Calculated properties

When Si on Hf's site next to W on Hf's site in monoclinic HfO2 (P21/c) (net spin 1 μB at charge -1 and 2 μB at charge -2, in a metastable form at charge -1) is calculated with r2SCAN (remark: may be a broken-symmetry spin state; such energies were too low in their lab check), the vertical defect-to-conduction-band transition energy, initial charge -2 is 1.74 eV.